Simulation summary

| Compound | Space group | Method | Longitudinal sound velocity v_l (polycrystalline) [km/s] | Aggregate shear-wave velocity V_S [km/s] | Θ_D (elastic) [K] |
|---|---|---|---|---|---|
| CrNZr2 | R-3m | PBEsol | 5.605 | 2.996 | 404.4 |